Computed values

[HSE06 hybrid DFT] m-HfO2, (Y_{Hf} + Zr_{Hf}) complex, charge +1, spin 1, about C1 symmetry, nucleus: Hf with 7 O at 2.08 to 2.15 Å, 2.15 Å from the atom with the most spin (remark: the isotropic part lacks core polarization): isotropic component of the ¹⁷⁷Hf hyperfine tensor = -20.9 MHz, ¹⁷⁷Hf anisotropic hyperfine parameter b (A∥ = a + 2b) = -0.19 MHz